crystal & system & method & remark & result \\
\hline
V_O in a-In-Ga-Zn-O (In:Ga:Zn = 1:2:1) & 171-atom supercell, sample 6, E$_{F}$ at the CBM, referenced to ½O$_{2}$ & r2SCAN & a learned potential made the glass; not checked against measurements & lowest formation energy plus long-range migration barrier (charge +2) 3.35 eV \\
interstitial hydrogen in amorphous indium zinc oxide (In:Zn = 1:1) & 162-atom supercell, sample 5, E$_{F}$ at the CBM, referenced to ½H$_{2}$ & HSE06 (relaxed in HSE06) & a learned potential made the glass; the activation energy is too high, to judge by measurements & lowest formation energy plus long-range migration barrier (charge +1) -0.09 eV \\